{"compound": "TiTa2NbC4", "space_group": "P2/m, #10", "system": "+1.6% uniaxial strain along [010], other dimensions held", "method": "PBE", "calculated energy gap [eV]": 0.0}